Computed values

compound & space group & experimental value & method & result \\
\hline
K2LiBiI6 & Fm-3m & - & PBEsol & theoretical band gap Eg 1.9 eV \\
monoclinic zinc metavanadate & C2 & density 4350 kg/m³ & PBEsol & unit-cell edge length a 9.836 Å; unit cell dimension b 3.617 Å; unit cell dimension c 6.729 Å; density ρ 3.674 g/cm³; mean distance to the closest neighbouring atom 1.735 Å; cell angle beta (conventional cell) 96.16 ° \\